Computed values

formula & symmetry & system & theory & DOS near E$_{F}$ (about ±0.2 eV) [states/eV per atom] \\
\hline
rhombohedral Mo$_{4}$C$_{3}$(11$\bar{2}$0) surface & R3m & thickness t = 6.0 Å & r²SCAN & 0.568 \\